Computed values

MgTi₂C (R-3m) by DFT-HSE06 -> calculated VBM–CBM gap 0.00 eV
MgPt2Al (P4/mmm), (110) surface, 8.2 Å film by DFT-HSE06 -> calculated VBM–CBM gap 0.00 eV
PuPt2Si2 (P4/nmm), (100) surface, 8.4 Å film by DFT (LDA) (remark: not the ground state) -> calculated VBM–CBM gap 0.00 eV
LuAlO₃ (Pm-3m) by MS1 -> calculated VBM–CBM gap 3.43 eV
zinc-blende MgSe by DFT-HSE06 -> calculated VBM–CBM gap 3.63 eV; vs observed: band gap = 4.0 eV (zincblende)
ZrCr₆Ge₆ (P6/mmm), (10-11) slab, 11.5 Å thin film by DFT-HSE06 -> calculated VBM–CBM gap 0.00 eV
Li2CaAg2P2 (R-3m), (10-11) surface, 3.6 Å film by DFT-HSE06 -> calculated VBM–CBM gap 0.53 eV
MgCu₄P₂, (001) film, around 9 Å in thickness, indices relative to the ordered structure's axes by DFT-HSE06 -> calculated VBM–CBM gap 0.00 eV
Y₂O₃ (R-3c) by HSEsol -> calculated VBM–CBM gap 6.00 eV; vs observed: Y2O3 (Ia-3): band gap = 5.6 eV (approximate)
CoAuCu₄Sn₆ (C2/m), (100) slab, 18.7 Å thin film by SG4 -> calculated VBM–CBM gap 0.00 eV
ordered Ba₀.₇₅Ca₀.₂₅ (P-6m2), (11-20) slab, 8.4 Å thin film by DFT-HSE06 -> calculated VBM–CBM gap 0.00 eV
ScZr2Co (Pnma) by DFT-HSE06 -> calculated VBM–CBM gap 0.00 eV
Cs₂SnHgBr₆ (R-3), (11-20) slab, 12.0 Å thin film by HISS -> calculated VBM–CBM gap 2.05 eV
V₃W₅ (Im-3m) by mBEEF -> calculated VBM–CBM gap 0.00 eV
α2-Ti₃Al, (10-10) slab, 4.9 Å thin film by LAK -> calculated VBM–CBM gap 0.00 eV; vs observed: bulk Ti3Al (P63/mmc): band gap = 0 eV (metallic, no gap)
YZr₅Zn₆ (Immm) by DFT-PBEsol -> calculated VBM–CBM gap 0.00 eV